Simulation summary

At the HSE06 on r²SCAN+rVV10 geometries level, an NbOI2-type monolayer of NbOI2 (at +2% strain along the halogen-bridged axis with the other axis held, in a form with no polar shift, on the polar form's lattice) (remark: not checked against measurements) shows a total energy with respect to the polar structure of 54.87 meV per 8-atom cell. At the r2SCAN level, NbOI₂-structured monolayer HfOF₂ (paraelectric phase, fully relaxed) (remark: not checked against measurements; it has no polar well) shows a total energy with respect to the polar structure of 0.0 meV per 8-atom cell. At the LDA level, NbOI₂-structured monolayer HfOCl₂ (paraelectric phase, fully relaxed) (remark: not checked against measurements; it has no polar well) shows a total energy with respect to the polar structure of 0.0 meV per 8-atom cell. According to HSE06 on r²SCAN+rVV10 geometries, NbOI₂-structured monolayer TiOI₂ (without the polar distortion, lattice held at that of the polar form) (remark: not checked against measurements) has a total energy with respect to the polar structure of 332.17 meV per 8-atom cell.